According to r2SCAN+rVV10, HgZnSe2 in P-4m2 has a m_e* (∥ ab) of 0.047 m₀ and an effective mass of electrons along the crystallographic c axis of 0.076 m₀.

According to r2SCAN+U+rVV10, Rb2NaTiCl6 in Immm has a θ_CW of -0.50 K.

According to r2SCAN+rVV10, BaYS2F in P4/mmm has a m_e* (∥ ab) of 0.29 m₀ and an effective mass of electrons along the crystallographic c axis of 1.7 m₀.

At the r2SCAN + spin-orbit coupling level, K6BaI8 in Fm-3m shows a valence-band spin splitting of 0.00 meV, a k-linear spin-splitting coefficient of the valence band of 0.00 eV Å, a conduction-band spin splitting Δ_c of 0.00 meV and a spin-splitting strength α in the conduction band of 0.00 eV Å.

According to r²SCAN, Sc2FeCo5B2 in P4/mbm has a B 2p orbital occupancy per atom of 2.8 and a centroid of the occupied B 2p PDOS (E_F = 0) of -4.01 eV.

At the r²SCAN level, NaGaGeO4 in I-4 shows a formation energy relative to the convex hull of 21 meV/atom, a cohesive energy per atom of 4.71 eV/atom and a calculated density of 3.82 g/cm3.

At the r2SCAN shifted to the HSE06 gap level, KTl2CeOF5 in I4mm shows a n(0) of 1.66, an electronic contribution to the dielectric constant of 2.77, a refractive index at 589 nm of 1.69, a long-wavelength birefringence of 0.089, a refractive-index anisotropy at 589 nm of 0.097 and an Abbe value of 38.

At the r2SCAN+U shifted to the HSE06 gap level, Al2CrO5 in C2/c shows an index of refraction along b at a wavelength of 589 nm of 2.34, a RI at 589 nm (23° from the c axis) of 2.34 and a refractive index for 589 nm light polarised at an angle of 44° to the a-axis of 2.73.